Formula & Space group & System & Theory & Remark & Result \\
\hline
SnPtS2Te2 & Pm & neutral interstitial S (S_i), 24-atom supercell, elemental reference states & rev-vdW-DF2 & doubtful: it includes the strain energy of another functional's geometry & defect formation energy 1.22 eV \\
La4Sc & I4/mmm & (110) surface, 10.2 Å film & r2SCAN & - & density of states within about 0.2 eV of the Fermi level 1.699 states/eV per atom \\
SrNbIr & P4/nmm & (100) face, film 11.3 angstroms in thickness & r2SCAN & - & work function 3.19 eV \\
CuGa3Al2O8 & Imm2 & substitutional F impurity at the O site (F_O) (next to 2 Al and 2 Ga), 1 in every 16 substituted & HSE06 & doubtful: the cell isn't fully relaxed & substitution energy 1.57 eV \\
MgCd3SeTe3 & P3m1 & neutral Cd vacancy defect (Vac_Cd) (next to 1 Se and 3 Te), 32-atom supercell, elemental reference states & PBEsol & doubtful & defect formation energy 2.56 eV \\
Lu2Au2Sn & P42/mnm & (101) face, film 10.5 angstroms in thickness & r2SCAN & - & density of states within about 0.2 eV of the Fermi level 0.472 states/eV per atom \\
CaHf2Ir2 & I4/mmm & substitutional Sc impurity at the Hf site (Sc_Hf), 1 in every 10 substituted & BEEF-vdW & - & density of states within about 0.4 eV of the Fermi level 0.595 states/eV per atom \\
Cd2OS & Cm & - & HSE06 & - & lattice constant a 12.85 Å; lattice constant b 3.880 Å; lattice constant c 6.632 Å; β of the conventional cell 101.6 ° \\